Task: estimate the r²SCAN+rVV10 result for the trigonal CaMg2Sb2(0001)/trigonal SiO2(10-10) interface.
Answer: minimum interfacial distance 1.84 Å

Q: What does r²SCAN+rVV10 give for P-3m1 TiTe2(0001) on I41/a NbO2(101)?
A: The minimum interfacial distance is 2.95 Å and the interface dipole potential is 1.64 eV.

Q: What does r²SCAN+rVV10 give for a Ca(001)/V-terminated V2AlC(0001) (211 MAX type) stack?
A: The W_sep is 2.14 J/m2, the work of adhesion (lesser of the work of separation and twice the metal surface energy) is 1.10 J/m2, the contact angle is 0 deg and the interfacial separation is 2.72 Å.

Task: estimate the r²SCAN+rVV10 result for the tetragonal W5Si3(100)/cubic TiW(100) [bcc (100)] interface.
Answer: W_sep 4.18 J/m2, minimum interfacial distance 2.43 Å and contact potential difference Φ(W5Si3) − Φ(TiW) 0.554 eV

Q: What does r²SCAN+rVV10 give for R-3m Bi(0001) on Fm-3m BaF2(111), fit 2 (remark: this method failed a lab check: work of separation)?
A: The W_sep is 0.227 J/m2.

Q: What does r²SCAN+rVV10 with HSE06 band edges give for the orthorhombic LaCrO3(001)/cubic Si(110) heterojunction?
A: The valence band offset ΔEv (positive if lower in Si) is -2.31 eV and the conduction band offset ΔEc (positive if lower in Si) is 0.983 eV.

Q: What does r²SCAN+rVV10 give for the tetragonal HgCdTe2(001) [zincblende (100)]/monoclinic Y2SiO5(10-1) interface?
A: The W_sep is 0.434 J/m2, the minimum interfacial distance is 2.53 Å and the interface dipole potential is -0.576 eV.

Task: estimate the r²SCAN+rVV10 with HSE06 band edges result for the cubic Cu3VS4(110)/antifluorite K2S(110) heterojunction.
Answer: valence band offset ΔEv (positive if lower in K2S) 0.356 eV and conduction band offset ΔEc (positive if lower in K2S) -0.997 eV

Q: What does r²SCAN+rVV10 with HSE06 band edges give for Cmcm Ta3N5(001) on P42/mnm SnO2(100)?
A: The valence band offset ΔEv (positive if lower in SnO2) is 2.71 eV and the conduction band offset ΔEc (positive if lower in SnO2) is 2.09 eV.

Task: estimate the r²SCAN+rVV10 result for the hexagonal NiAs(10-10)/bcc W(110) interface.
Answer: W_sep 3.35 J/m2, minimum interfacial distance 2.49 Å and contact potential difference Φ(NiAs) − Φ(W) 0.118 eV

Q: What does r²SCAN+rVV10 give for I4/mmm In(001) on Fd-3m Bi2Ru2O7(100)?
A: The minimum interfacial distance is 2.12 Å.

Task: estimate the r²SCAN+rVV10 result for the tetragonal AlGaAs2(100) [zincblende (110)]/trigonal HfS2(0001) interface.
Answer: W_sep 0.219 J/m2, minimum interfacial distance 3.26 Å and interface dipole potential -0.191 eV

Task: estimate the r²SCAN+rVV10 result for the cubic YMg(100)/tetragonal Ga2AsP(100) [zincblende (110)] interface, lattice match 3.
Answer: minimum interfacial distance 2.63 Å and interface dipole potential -1.65 eV

Task: estimate the r²SCAN+rVV10 with HSE06 band edges result for an orthorhombic TiGe2(111)/rhombohedral CaUO4(01-12) stack (remark: this method failed a lab check: a barrier's change between two metals on one substrate).
Answer: n-type SBH 0.555 eV and p-type SBH 3.03 eV

Task: estimate the r²SCAN+rVV10 result for the hexagonal YGa2(0001)/monoclinic V2O5(001) interface (remark: this method failed a lab check: work of separation).
Answer: W_sep 4.77 J/m2

Q: What does r²SCAN+rVV10 with HSE06 band edges give for a cubic TiN(100)/orthorhombic SiSe2(010) stack (remark: this method failed a lab check: a barrier's change between two metals on one substrate)?
A: The n-type SBH is 0.319 eV and the p-type SBH is 2.34 eV.